First-principles data

Task: estimate the DFT (r2SCAN) result for GdCdGa in P-62m, hexagonal.
Answer: maximum ρλ over the transport axes 238 ×10⁻¹⁶ Ω m²

Q: What does DFT (r2SCAN) give for Pd5Ga2 in Pnma, orthorhombic?
A: The maximum ρλ over the transport axes is 29.5 ×10⁻¹⁶ Ω m².

Task: estimate the DFT (r2SCAN) result for LaPtGa in P6_3/mmc, hexagonal.
Answer: maximum ρλ over the transport axes 14.8 ×10⁻¹⁶ Ω m²

Q: What does DFT (r2SCAN) give for CaPd2Al9 in I4_1/amd, tetragonal?
A: The maximum ρλ over the transport axes is 27.7 ×10⁻¹⁶ Ω m².

Task: estimate the r2SCAN+rVV10 result for Y3ScSb2 in Immm, orthorhombic.
Answer: maximum ρλ over the transport axes 31.4 ×10⁻¹⁶ Ω m² and charge-current spin polarization P_j 30 %

Task: estimate the DFT (r2SCAN) result for ScHf2AgN in P4/mmm.
Answer: maximum ρλ over the transport axes 27.8 ×10⁻¹⁶ Ω m²

Q: What does DFT (r2SCAN) give for La2CoAgGa in P2_1/m, monoclinic?
A: The maximum ρλ over the transport axes is 35.8 ×10⁻¹⁶ Ω m² and the charge-current spin polarization P_j is 11 %.

Q: What does r2SCAN+rVV10 give for MnTeS in P2/m?
A: The maximum ρλ over the transport axes is 46.9 ×10⁻¹⁶ Ω m² and the charge-current spin polarization P_j is 45 %.

Q: What does DFT (r2SCAN) give for PaRuPt2 in P4/mmm, tetragonal?
A: The maximum ρλ over the transport axes is 12.1 ×10⁻¹⁶ Ω m².

Q: What does DFT (r2SCAN) give for La2YMgFe in P4/mmm, tetragonal?
A: The maximum ρλ over the transport axes is 17.5 ×10⁻¹⁶ Ω m².

Task: estimate the DFT (r2SCAN) result for ScMgHf in P4/nmm, tetragonal.
Answer: maximum ρλ over the transport axes 64.7 ×10⁻¹⁶ Ω m²

Task: estimate the DFT (r2SCAN) result for Ca2MgIr3Si4 in P-4m2, tetragonal.
Answer: maximum ρλ over the transport axes 29.3 ×10⁻¹⁶ Ω m²

Q: What does DFT (r2SCAN) give for Pt5Zn2Ga in Pbam, orthorhombic?
A: The maximum ρλ over the transport axes is 20.0 ×10⁻¹⁶ Ω m².

Task: estimate the DFT (r2SCAN) result for WPd8 in I4/mmm.
Answer: maximum ρλ over the transport axes 12.1 ×10⁻¹⁶ Ω m²

Q: What does DFT (r2SCAN) give for BaAg3In2 in Cmcm, orthorhombic?
A: The maximum ρλ over the transport axes is 28.1 ×10⁻¹⁶ Ω m².

Q: What does DFT (r2SCAN) give for LuNiBC in P4/nmm, tetragonal?
A: The maximum ρλ over the transport axes is 26.0 ×10⁻¹⁶ Ω m².